Calculated properties

r2SCAN+rVV10 predicts that monoclinic Ge$_2$OF$_4$ in Cc has a volume of 16.3 Å³ per atom.
r2SCAN+rVV10 gives trigonal Bi$_2$Zn$_2$Sr in P$\bar{3}$m1 a volume of 28.7 Å³ per atom.
DFT (r2SCAN) predicts that orthorhombic Al$_2$CuZr$_5$ in Pbam has a volume of 19.9 Å³ per atom.
DFT (r2SCAN) predicts that orthorhombic Ag$_2$YLa$_3$ in Pmc2$_1$ has a volume of 30.2 Å³ per atom.
r2SCAN+rVV10 gives monoclinic C$_{14}$H$_{11}$FN$_2$O$_3$ in Cc a volume of 9.2 Å³ per atom.
DFT (r2SCAN) predicts that NiPt3Si4 in P21/m has a volume of 14.3 Å³ per atom.
DFT (r2SCAN) gives tetragonal In$_2$HfMg in P4/mmm a volume of 21.1 Å³ per atom.
DFT (r2SCAN) gives rhombohedral SnLiK$_2$F$_6$ in R$\bar{3}$m a volume of 16.1 Å³ per atom.